{"compound": "Sr2SF2", "space_group": "P-3m1", "method": "optB86b-vdW", "mass density [g/cm³]": 3.97}
{"compound": "LiRh2P2", "space_group": "I4/mmm", "method": "r2SCAN meta-GGA", "mass density [g/cm³]": 6.24, "ΔE vs. competing phases [meV/atom]": 30, "energy of cohesion [eV atom⁻¹]": 4.66, "Fermi-level density of states [per eV per atom]": 0.56}
{"compound": "Mg4As2Se", "space_group": "R-3m", "method": "r2SCAN+rVV10", "mass density [g/cm³]": 3.69, "ΔE vs. competing phases [meV/atom]": 51, "energy of cohesion [eV atom⁻¹]": 3.23}
{"compound": "MnFeAs", "space_group": "F-43m", "method": "DFT (PBE)", "mass density [g/cm³]": 7.38, "ΔE vs. competing phases [meV/atom]": 75, "energy of cohesion [eV atom⁻¹]": 4.03, "Fermi-level density of states [per eV per atom]": 1.10}
{"compound": "KMgP", "space_group": "P6₃/mmc, No. 194", "method": "r2SCAN+rVV10", "mass density [g/cm³]": 1.93, "energy of cohesion [eV atom⁻¹]": 2.75}
{"compound": "NaMn₂SbSe", "space_group": "I4mm, No. 107", "method": "r2SCAN meta-GGA", "mass density [g/cm³]": 4.30, "ΔE vs. competing phases [meV/atom]": 49, "energy of cohesion [eV atom⁻¹]": 3.16}
{"compound": "Na₄Ti₃OsO₁₂", "space_group": "Pc, No. 7", "method": "DFT (PBEsol)", "mass density [g/cm³]": 4.68}
{"compound": "CaZnN", "space_group": "P4/nmm, No. 129", "method": "DFT (PBEsol)", "mass density [g/cm³]": 4.34, "Fermi-level density of states [per eV per atom]": 0.43}
{"compound": "Cs₂LiPrBr₆", "space_group": "Fm3̄m, No. 225", "method": "r2SCAN+rVV10", "mass density [g/cm³]": 4.27, "ΔE vs. competing phases [meV/atom]": 8}
{"compound": "KAlTe₂", "space_group": "I4/mcm, No. 140", "method": "r2SCAN meta-GGA", "mass density [g/cm³]": 4.07, "ΔE vs. competing phases [meV/atom]": -68, "energy of cohesion [eV atom⁻¹]": 3.21}
{"compound": "Bi₄Se₃", "space_group": "R3̄m, No. 166", "method": "DFT (PBEsol)", "mass density [g/cm³]": 8.60, "Fermi-level density of states [per eV per atom]": 0.06}
{"compound": "K₂MoO₃S", "space_group": "C2/m, No. 12", "method": "r2SCAN+rVV10", "mass density [g/cm³]": 3.05, "ΔE vs. competing phases [meV/atom]": -3, "energy of cohesion [eV atom⁻¹]": 4.79}